First-principles data

formula	space group	system	method	result
Ge$_4$Si$_3$C	P3m1, no. 156	-	DFT-r2SCAN	lowest zone-centre optic mode frequency (negative when imaginary) 68.89 1/cm
β1-Cu$_3$Al	Fm$\bar{3}$m, no. 225	+2% biaxial strain in the (111) plane, other dimensions held	DFT-HSE06	lowest zone-centre optic mode frequency (negative when imaginary) 134.7 1/cm
ZrNb2Si2C5	R3m	-	DFT-r2SCAN	lowest zone-centre optic mode frequency (negative when imaginary) 44.18 1/cm
MnSiO$_3$	R$\bar{3}$, no. 148	+1.6% biaxial strain in the (0001) plane, other dimensions held	rigid-ion Morse (force field)	lowest zone-centre optic mode frequency (negative when imaginary) 149.3 1/cm
SrMg2H6	P4/mmm	-	DFT-PBEsol	lowest zone-centre optic mode frequency (negative when imaginary) 164.4 1/cm; direction-averaged optical dielectric constant 3.861; long-wavelength refractive index n$_∞$ averaged over polarisation directions 1.965
tetragonal CHN	-	-	vdW-DF-C09	lowest zone-centre optic mode frequency (negative when imaginary) 258.7 1/cm
MnPbAl2	I4/mmm	-	HISS	lowest zone-centre optic mode frequency (negative when imaginary) 50.46 1/cm
Ge5C3	R3m	-	DFT-HSE06	lowest zone-centre optic mode frequency (negative when imaginary) 53.15 1/cm